Computed values

* 2H-aluminum nitride, Er_Al center, uncharged defects at 1E20/cm3, mean over crystal directions: PBEsol (partly with r2SCAN force constants) + T-matrix and Boltzmann transport (remark: the same calculation in r2SCAN missed its lab check) κ_lat at room temperature with the defects modeled as pure mass disorder 115 W/m·K, phonon thermal conductivity at room temperature with defect-induced force-constant changes but no mass difference 174 W/m·K
* P on In's site near the interface of HfO2 on In-terminated InP(001), 3.6 Å into the InP from interface 1, the upper cation-terminated (001) face of InP against HfO2, at a site bonded to 4 P: HSE06 (remark: one site in one model; a metastable level; includes a wider rearrangement of the stack; its depth differs with its charge; this method missed its lab check; includes rebonding) ET,vert(+1→0) − EV(InP) 1.43 eV, reorganisation energy released in charge state 0 after vertical charge transition from +1 0.37 eV, ET,vert(0→+1) − EV(InP) 0.34 eV, reorganisation energy released in charge state +1 after vertical charge transition from 0 0.72 eV, total mass-weighted displacement, +1/0 23.8 amu^½ Å